InGaAl2N4 (Pm), -1% biaxial strain in the (001) plane
functional: PET-OMat-S (machine-learned potential)
elastic strain energy: 2.516 meV/atom
mean in-plane stress (negative in compression): -3.348 GPa